Calculated properties

GGA-PBEsol gives SrLi2Pd (Cmcm) a Debye temperature from elastic constants of 224.3 K.
GGA-PBEsol predicts that Cu3Pt2Ir (Pmmm) (on the lattice of CoPt2Cu3) has a Debye temperature from elastic constants of 324.2 K.
PET-OMat-S (machine-learned potential) predicts that Pd3Pt3Mn2 (P1) (remark: doubtful) has a Debye temperature from elastic constants of 266.7 K.
MACE-MPA-0 (machine-learned potential) gives NiAlNa2O4 (P2/m) (remark: not the ground state) a Debye temperature from elastic constants of 616.3 K.
GGA-PBEsol gives CdRb4As2 (R-3m) (on the lattice of K4CdAs2) a Debye temperature from elastic constants of 139.8 K.
r²SCAN predicts that Mo2NbGe2Si4 (Fmm2) has a Debye temperature from elastic constants of 633.0 K.
GGA-PBEsol gives Ta2Cr (I4/mmm) a Debye temperature from elastic constants of 239.6 K.
In experiments on SnSe (orthorhombic distorted rock salt, Pnma), the Debye temperature is 188 K (300 K). rev-vdW-DF2 gives NaCl-type SnSe a Debye temperature from elastic constants of 247.2 K.
HSE gives GaN4 (C2/m) a Debye temperature from elastic constants of 590.2 K.
When FeNi3 (phase not stated) is measured, the Debye temperature is 400 K (calorimetric, approximate value, specific heat). GGA-PBEsol gives L12 FeNi3 (Pm-3m) a Debye temperature from elastic constants of 524.3 K.
GGA-PBEsol predicts that InCs2H5 (P4/mmm) has a Debye temperature from elastic constants of 217.2 K.
GGA-PBEsol predicts that ScSb2O4Cl (P4/mmm) has a Debye temperature from elastic constants of 415.7 K.